Task: estimate the r2SCAN+rVV10 result for the point defect Ge_Te in 2H-molybdenum ditelluride (P6₃/mmc, #194).
Answer: QTAIM charge of the Ge atom with the defect in the 0 charge state -0.07 e and QTAIM charge of the Ge atom with the defect in the -1 charge state -0.21 e

Task: estimate the DFT (r2SCAN) result for the point defect Ge_Al in alpha-alumina (R3̄c, #167).
Answer: QTAIM charge of the Ge atom with the defect in the +1 charge state 2.56 e, QTAIM charge of the Ge atom with the defect in the -1 charge state 1.36 e, QTAIM charge of the Ge atom with the defect in the -2 charge state 0.74 e and QTAIM charge of the Ge atom with the defect in the -3 charge state 0.06 e

Task: estimate the DFT (r2SCAN) result for the point defect Ge_Al in monoclinic ordered Sc₀.₁₂₅Al₀.₈₇₅N (Cm, #8) (chemically ordered alloy, 2a site, 4 N neighbors, mean bond length 1.91 Å) (remark: this charge state isn't settled).
Answer: QTAIM charge of the Ge atom with the defect in the +1 charge state 2.03 e, QTAIM charge of the Ge atom with the defect in the -1 charge state 0.99 e and QTAIM charge of the Ge atom with the defect in the -2 charge state 0.47 e

Q: What does r2SCAN+rVV10 give for the point defect Ge_S in 2H-tungsten disulfide (P6₃/mmc, #194)?
A: The QTAIM charge of the Ge atom with the defect in the 0 charge state is 0.07 e, the QTAIM charge of the Ge atom with the defect in the -1 charge state is -0.04 e and the QTAIM charge of the Ge atom with the defect in the -2 charge state is -0.10 e.

Q: What does DFT (r2SCAN) give for the point defect Ge_Ga in rhombohedral ZnInGaO₄ (indium gallium zinc oxide) (R3m, #160)?
A: The QTAIM charge of the Ge atom with the defect in the +1 charge state is 2.49 e.

Q: What does r2SCAN+rVV10 give for the point defect Ge_W in 2H-tungsten diselenide (P6₃/mmc, #194) (remark: this charge state isn't settled)?
A: The QTAIM charge of the Ge atom with the defect in the 0 charge state is 0.78 e.

Task: estimate the DFT (r2SCAN) result for the point defect Ge_Al in monoclinic Al₃N₄Y (Cm, #8) (chemically ordered alloy, 2a site, 4 N neighbors, mean bond length 1.96 Å) (remark: this charge state isn't settled).
Answer: QTAIM charge of the Ge atom with the defect in the +1 charge state 1.93 e and QTAIM charge of the Ge atom with the defect in the -1 charge state 0.93 e

Task: estimate the DFT (r2SCAN) result for the point defect Ge_In in wurtzite indium nitride (P6₃mc, #186).
Answer: QTAIM charge of the Ge atom with the defect in the +1 charge state 2.00 e

Task: estimate the DFT (r2SCAN) result for Ge on Zn's site in wurtzite ZnO (P63mc).
Answer: QTAIM charge of the Ge atom with the defect in the +2 charge state 2.43 e

Q: What does DFT (r2SCAN) give for the point defect Ge_Hf in hafnon (hafnium silicate)?
A: The QTAIM charge of the Ge atom with the defect in the 0 charge state is 2.53 e and the QTAIM charge of the Ge atom with the defect in the -2 charge state is 1.48 e.

Task: estimate the DFT (r2SCAN) result for the point defect Ge_C in monoclinic B₄C (boron carbide) (Cm, #8) (Wyckoff 2a site, 6-fold coordinated by B, mean neighbour distance 1.74 Å).
Answer: QTAIM charge of the Ge atom with the defect in the 0 charge state 0.32 e

Q: What does r2SCAN+rVV10 give for the point defect Ge_S in 1T-hafnium disulfide?
A: The QTAIM charge of the Ge atom with the defect in the +4 charge state is 0.97 e, the QTAIM charge of the Ge atom with the defect in the 0 charge state is -0.55 e, the QTAIM charge of the Ge atom with the defect in the -1 charge state is -0.79 e and the QTAIM charge of the Ge atom with the defect in the -2 charge state is -1.03 e.

Q: What does r2SCAN+rVV10 give for a neutral Ge atom on Si's site in hydrogen-covered 4H-SiC(0001) (surface supercell of 0.98 nm²)?
A: The Bader charge of the Ge atom (in the top atomic layer) is 1.49 e, the Bader charge of the Ge atom (in the third atomic layer) is 1.56 e and the Bader charge of the Ge atom (in the fifth atomic layer) is 1.54 e.